Crystal & Symmetry & System & Method & Result \\
\hline
HfMoSb$_{4}$ (hafnium molybdenum antimonide) & Cm, No. 8 & - & PBEsol, fully quasi-harmonic & full-QHA α$_{V}$/3 at 300 K (PBEsol) 9.2 10⁻⁶/K \\
Nb6ZnTe & Pm-3 & - & isotropic Eliashberg theory in r2SCAN & superconducting critical temperature T$_{c}$ from the isotropic Eliashberg equations 11.4 K \\
CaAuSb (calcium gold antimonide) & P6$_{3}$/mmc, No. 194 & wavelength: 633, thickness: 10 & DFT-r2SCAN & −ε$_{1}$/ε$_{2}$ at 633 nm 0.00; L* value 77; hyperbolic bandwidth 0.00 eV \\
lithium peroxide & Immm, No. 71 & - & DFT-r2SCAN & total magnetic moment per atom 0.00 Bohr magnetons per atom \\